First-principles data

We ran HSE06-D3(BJ)//r²SCAN+rVV10 on the etch step (*N)(*O)2SiF + HCl(g) → (*O)2SiClF···*NH (HCl adding across the Si-N back bond) on amorphous Si2N2O surface with 1.7 NH2/nm², 3.4 OH/nm² and 3.4 NH/nm² (at the Si that starts bonded to F at 1.59, O at 1.62, O at 1.62 and N at 1.70 Å, 1.18 nm² cell) (remark: not checked against measurements; a proton is already shared or passed in the adsorbed state; one patch of a glass that a learned potential made; one site of one small amorphous model; the surface is metastable, as it has a lower form) and found that its adsorption energy E_ads before reaction (negative = exothermic) is -0.72 eV.
When the etch step Br2(g) → Br (held as an anion, near the surface but with no covalent bond to it) + Br (on a further Si and its neighbour Si), with the surface's Si-Si parted (the first reaction of Br2 near the Si-Si chain bond of (*Si)(*SiH)2SiBr) on H-terminated Si(110) (one H per surface Si atom) (supercell cross-section 1.25 nm²) is calculated with r²SCAN+rVV10 (remark: not checked against measurements), the adsorption energy E_ads before reaction (negative = exothermic) is -0.33 eV and the reaction energy ΔEr (product relative to isolated reactants) is 0.18 eV.
When the reaction O-Mn(C5H5)* + N2H4 → O-Mn(NHNH2)* + CpH (co-reactant's ligand exchange; following O-H* + MnCp2 → O-Mn(C5H5)* + CpH; the grafted Mn is bonded to one O and one OH of the surface) on low-cristobalite SiO2(101) with 4.9 single silanol groups per square nanometre (periodic surface cell, 1.63 nm²) is calculated with rev-vdW-DF2//r²SCAN+rVV10 (remark: not checked against measurements; the reference surface isn't in its lowest form), the E_ads before reaction (negative = bound) is -0.94 eV and the reaction energy from separated reactants to separated products, best site found is 0.78 eV.
We ran r²SCAN+rVV10 on the reaction H(g) + CH3* → CH2* + H2(g) (abstraction by a radical) at a surface Si atom on otherwise H-saturated 3C-SiC(001)-2×1 slab (with an H-terminated Si neighbour, 1.52 nm² supercell) (remark: not checked against measurements; the surface has already gained unpaired spins) and found that its E_ads before reaction (negative = bound) is -0.69 eV.